DFT results

When a Zn atom (bonded to 5 O; 3.85 Å from the defect) at an O vacancy holding two H (charge +2; as one H on metal and a hydroxyl; the missing O was bonded to 2 In and 1 Ga; nearest metals In at 2.0 Å, In at 2.1 Å, Ga at 2.8 Å, Ga at 3.0 Å and Ga at 3.4 Å) in amorphous InGaZnO_x (In/Ga/Zn molar ratio 3/2/1) is calculated with r²SCAN (remark: such values missed their lab check; a learned potential made the glass), the quadrupole coupling C_Q of ⁶⁷Zn is 21.4 MHz and the field-gradient asymmetry η is 0.65.
We ran LAK on r²SCAN geometries on a Zn atom (bonded to 4 O at 1.95 to 2.08 Å) in amorphous InGaZnO_x (In/Ga/Zn molar ratio 1/4/1) (quenched structure 3, no defects) (remark: such values missed their lab check; a learned potential made the glass; the sign means little, as η is near 1) and found that its quadrupole coupling C_Q of ⁶⁷Zn is 21.1 MHz.
We ran LAK on r²SCAN geometries on a Zn atom (bonded to 4 O at 1.95 to 2.11 Å) in amorphous indium zinc oxide with an atomic In:Zn ratio of 1:5 (quenched structure 6, no defects) (remark: such values missed their lab check; a learned potential made the glass) and found that its quadrupole coupling C_Q of ⁶⁷Zn is 36.6 MHz.
When a Zn atom (bonded to 4 O at 1.94 to 2.03 Å) in amorphous gallium zinc oxide with an atomic Ga:Zn ratio of 1:5 (quenched structure 4, no defects) is calculated with r²SCAN with semicore states (remark: such values missed their lab check; a learned potential made the glass), the quadrupole coupling C_Q of ⁶⁷Zn is 19.6 MHz.
When a Zn atom (neighbours O at 1.90, 2.00 and 2.05 Å; H at 1.62 Å; nearest metal In at 2.75 Å; 1.62 Å from the defect) at an O vacancy holding one H (charge -1; as H on metal; the missing O was bonded to 3 In and 1 Zn; nearest metals In at 2.0 Å, In at 2.0 Å, Zn at 2.3 Å, In at 2.5 Å and In at 3.7 Å) in amorphous InGaZnO_x (In/Ga/Zn molar ratio 5/1/3) is calculated with LAK on r²SCAN geometries (remark: such values missed their lab check; a learned potential made the glass; it may ionize in a larger cell; metals trap two of the electrons, and in HSE06 such forms are almost never as stable as charge +1; the sign means little, as η is near 1), the quadrupole coupling C_Q of ⁶⁷Zn is -17.4 MHz and the field-gradient asymmetry η is 0.94.
When a Zn atom (bonded to 4 O; 3.93 Å from the defect) at two interstitial H from a split H2 (charge 0; as one H on metal and a hydroxyl; the metals nearest to either H are Zn at 1.6 Å, Zn at 1.7 Å, Zn at 2.5 Å, Zn at 2.5 Å and In at 2.7 Å) in amorphous In-Zn oxide (In:Zn = 1:3) is calculated with r²SCAN (remark: such values missed their lab check; a learned potential made the glass; includes a lasting rearrangement of the glass), the quadrupole coupling C_Q of ⁶⁷Zn is -15.6 MHz and the field-gradient asymmetry η is 0.88.
We ran LAK on r²SCAN geometries on a Zn atom (bonded to 4 O; 2.81 Å from the defect) at interstitial H (charge +1; as a hydroxyl; nearest metals In at 2.4 Å, Zn at 2.4 Å, Zn at 2.5 Å, Zn at 2.6 Å and Zn at 2.7 Å) in amorphous InGaZnO_x (In/Ga/Zn molar ratio 2/1/3) (remark: such values missed their lab check; a learned potential made the glass) and found that its quadrupole coupling C_Q of ⁶⁷Zn is 23.6 MHz.
When a Zn atom (bonded to 3 O; 3.90 Å from the defect) at interstitial H (charge -1; as H on metal; nearest metals Zn at 1.6 Å, Zn at 1.7 Å, Zn at 2.9 Å, Zn at 3.1 Å and Ga at 3.2 Å) in amorphous gallium zinc oxide with an atomic Ga:Zn ratio of 1:2 is calculated with HSE06 on r²SCAN geometries (remark: such values missed their lab check; a learned potential made the glass; usually not the lowest form at this charge), the quadrupole coupling C_Q of ⁶⁷Zn is 56.5 MHz.
When a Zn atom (bonded to 4 O; to 3 O without the defect; 3.58 Å from the defect) at an O vacancy holding one H (charge -1; as H on metal; the missing O was bonded to 2 Ga and 1 Zn; nearest metals Ga at 1.2 Å, Ga at 1.7 Å, Zn at 2.7 Å, Ga at 3.5 Å and Zn at 3.6 Å) in amorphous gallium zinc oxide with an atomic Ga:Zn ratio of 1:1 is calculated with r²SCAN (remark: such values missed their lab check; a learned potential made the glass; metals trap two of the electrons), the quadrupole coupling C_Q of ⁶⁷Zn is -26.7 MHz and the field-gradient asymmetry η is 0.81.
We ran HSE06 on r²SCAN geometries on a Zn atom (bonded to 5 O; 3.79 Å from the defect) at an O vacancy (charge +2; the missing O was bonded to 4 In; nearest metals In at 2.3 Å, In at 2.7 Å, In at 2.7 Å, In at 2.9 Å and In at 3.5 Å) in amorphous In-Zn oxide (In:Zn = 5:1) (remark: such values missed their lab check; a learned potential made the glass; includes a lasting rearrangement of the glass) and found that its quadrupole coupling C_Q of ⁶⁷Zn is -16.8 MHz.
We ran LAK on r²SCAN geometries on a Zn atom (bonded to 4 O; 1.85 Å from the defect) at an O vacancy (charge 0; the missing O was bonded to 1 Ga and 3 Zn; nearest metals Ga at 1.4 Å, Zn at 1.7 Å, Zn at 1.8 Å, Zn at 2.5 Å and Zn at 3.5 Å) in amorphous InGaZnO_x (In/Ga/Zn molar ratio 1/3/6) (remark: such values missed their lab check; a learned potential made the glass) and found that its quadrupole coupling C_Q of ⁶⁷Zn is 23.5 MHz.
We ran r²SCAN on a Zn atom (bonded to 4 O; 3.41 Å from the defect) at an O vacancy (charge +2; the missing O was bonded to 2 Ga and 1 Zn; nearest metals Ga at 2.3 Å, Ga at 2.5 Å, Ga at 2.6 Å, Zn at 3.1 Å and Ga at 3.4 Å) in amorphous gallium zinc oxide with an atomic Ga:Zn ratio of 2:1 (remark: such values missed their lab check; a learned potential made the glass) and found that its quadrupole coupling C_Q of ⁶⁷Zn is 10.3 MHz and its field-gradient asymmetry η is 0.89.